DFT results

* HfTi₅C₃ in C2/m, Zr-for-Hf substitution (Zr(Hf)), 1 in 4: r2SCAN cell parameter a 9.713 Å, unit-cell parameter b 7.073 Å, unit-cell parameter c 7.985 Å, average distance from the impurity site to the 3 nearest atoms 2.224 Å, per-atom volume change ΔV/V0 0.259 %
* thortveitite (Sc2Si2O7) in C2/m, Gd substituting for Sc, 1 in 8: PBEsol cell parameter a 6.545 Å, unit-cell parameter b 8.523 Å, unit-cell parameter c 4.688 Å, average distance from the impurity site to the 6 nearest atoms 2.308 Å, per-atom volume change ΔV/V0 1.418 %
* La₃FeGa₃Ge₂ in P6̄2m: r2SCAN cell parameter a 7.250 Å, unit-cell parameter c 4.349 Å, mass per unit volume 6.936 g/cc, mean nearest-neighbor separation 2.792 Å, minimum interatomic distance 2.681 Å
* K5PtAuO2 in P4/mmm, S substituting for O, 25% S: r2SCAN cell parameter a 5.468 Å, unit-cell parameter c 9.419 Å, mean dopant–nearest-neighbour distance 2.287 Å, per-atom volume change ΔV/V0 10.83 %